Task: estimate the r2SCAN result for the (31-1) surface of monoclinic HfScN2 (C2/m).
Answer: E_surf 1.61 J m-2

Q: What does r2SCAN give for the (100) surface of tetragonal SnAc2Te (I4_1/amd)?
A: The E_surf is 0.51 J m-2.

Q: What does r2SCAN+rVV10 give for the (11-21) surface of alpha-quartz beryllium fluoride?
A: The E_surf is 1.00 J m-2.

Q: What does r2SCAN give for the (311) surface of cubic Au7Sb (Fm-3m)?
A: The E_surf is 0.59 J m-2.

Q: What does r2SCAN give for the (01-11) surface of trigonal Zn4Mg7BaO12 (P3m1)?
A: The E_surf is 0.43 J m-2.

Task: estimate the r2SCAN result for the (01-15) surface of Ti3TaC2 (R-3m).
Answer: E_surf 2.34 J m-2

Q: What does r2SCAN give for the (112) surface of Fe8N (I4/mmm)?
A: The E_surf is 2.48 J m-2.

Q: What does r2SCAN give for the (010) surface of Mg3ZnTe4 (Pmn21)?
A: The E_surf is 0.30 J m-2.

Q: What does r2SCAN give for the (210) surface of B2 CuPd (Pm-3m)?
A: The E_surf is 1.84 J m-2.

Q: What does r2SCAN+rVV10 give for the (111) surface of TcCd11As24 (C222) (remark: perhaps lowered by a distortion)?
A: The E_surf is 0.66 J m-2.

Q: What does r2SCAN give for the (041) surface of orthorhombic Zr3Hf6O (Cmc2_1)?
A: The E_surf is 2.00 J m-2.

Task: estimate the r2SCAN result for the (20-1) surface of monoclinic SnPtO4 (P2/m) (remark: may be polar).
Answer: E_surf 1.53 J m-2

Task: estimate the r2SCAN result for the (211) surface of lambda-lanthanum borate.
Answer: E_surf 0.88 J m-2

Task: estimate the r2SCAN result for the (130) surface of trigonal CoNi8Tl7Na8F48 (P312).
Answer: E_surf 1.11 J m-2

Task: estimate the r2SCAN+U result for the (010) surface of orthorhombic CrSmGeO5 (Pbam) (remark: may be polar).
Answer: E_surf 1.75 J m-2

Q: What does r2SCAN give for the (100) surface of tetragonal Pd4SrSi2 (P4_2/mnm)?
A: The E_surf is 1.09 J m-2.

Q: What does r2SCAN+rVV10 give for the (10-11) surface of rhombohedral Al2Mg15Ba2 (R-3m) (another cut)?
A: The E_surf is 0.78 J m-2.

Task: estimate the r2SCAN result for the (101) surface of ZnGa2S4 (P-42m) (another cut) (remark: may be polar).
Answer: E_surf 0.75 J m-2

Q: What does PBEsol give for the (121) surface of orthorhombic V6Si5 (Ibam)?
A: The E_surf is 2.48 J m-2.

Task: estimate the r2SCAN result for the (11-20) surface of rhombohedral Al2RhFe4 (R-3m).
Answer: E_surf 2.14 J m-2

Q: What does r2SCAN give for the (12-32) surface of NaSr3RuO6 (R-3c)?
A: The E_surf is 1.21 J m-2.

Task: estimate the r2SCAN+rVV10 result for the (120) surface of tetragonal Cd4HgTe5 (I-4).
Answer: E_surf 0.35 J m-2

Q: What does PBEsol give for the (001) surface of orthorhombic MoTi3C3 (Cmcm)?
A: The E_surf is 1.94 J m-2.

Task: estimate the r2SCAN result for the (2-11) surface of CuNi3O6 (P-1).
Answer: E_surf 0.86 J m-2